DFT results

| formula | space group | method | result |
|---|---|---|---|
| Zr<sub>5</sub>VSb<sub>2</sub> | I4/mcm | r²SCAN | net magnetic moment 0.00 μB per atom |
| Mg<sub>2</sub>In<sub>3</sub>Sn<sub>2</sub> | P-1 | r²SCAN | volume 24.8 Å³ per atom |